DFT results

Q: What does rev-vdW-DF2 give for the band of the O-H stretch of weakly hydrogen-bonded OH bonded to Si (one mode per cell) at the reacting site before the step O-Ru(C5H5)* + H2O → O-Ru(OH)* + CpH (earlier: RuCp2 binds at O-H and loses Cp as CpH) on α-cristobalite SiO$_{2}$(101) slab bearing 4.9 single silanols (≡Si-OH) per square nanometer of surface (1.6 nm² supercell) (remark: not checked against measurements)?
A: The absolute IR intensity A per cell (E-field perpendicular to the surface) is 4.9 km/mol.